DFT results

PtAgAu2Sn6 (P2_1/c) was studied in r²SCAN, where its quadrupole coupling size (Au) equals 193 MHz and its highest NQR line (Au) equals 102 MHz.